Computed values

At the DFT-r2SCAN level, an O atom (bonded to 3 In and 1 Zn; 2.49 Å from the defect) at interstitial H (charge -1; as a hydroxyl; nearest metals Zn at 2.3 Å, In at 2.5 Å, In at 2.6 Å, In at 2.8 Å and In at 2.8 Å) in amorphous indium-zinc oxide (1:1 In:Zn) (remark: such values missed their lab check; a learned potential made the glass; metals trap two of the electrons, and in HSE06 such forms are almost never as stable as charge +1; includes a lasting rearrangement of the glass) shows a nuclear quadrupole coupling constant C_Q of ¹⁷O of -1.54 MHz and a η (EFG) of 0.66.
At the DFT-r2SCAN level, an O atom (bonded to 1 In, 1 Ga and 1 Zn; 2.60 Å from the defect) at interstitial H (charge +1; as a hydroxyl; nearest metals Ga at 2.4 Å, Ga at 2.5 Å, Ga at 2.8 Å, Ga at 2.8 Å and In at 3.2 Å) in amorphous phase of In-Ga-Zn-O with 2:3:1 cation stoichiometry (remark: not checked against measurements; a learned potential made the glass; without the cell's charged background, about 0.2 eV higher per unit of positive charge; with the core hole its sign may differ) shows an initial-state contribution to the O 1s binding energy shift from the average over O atoms in the defect-free film of -0.15 eV and an initial-state contribution to the O 1s binding energy shift, referenced to the same atom with no defect present of 0.09 eV.